## rock-salt CrN
r2SCAN+rVV10 results
remark: in its own antiferromagnetic order
magnetization M: 0.00 μ_B/atom